{"formula": "Y4C4IBr3", "case": "atomically thin sheet", "xc": "DFT-r2SCAN", "remark": "doubtful: it includes the strain energy of another functional's geometry", "energy of mixing from YCI and YCBr as such sheets [meV/atom]": 0.655}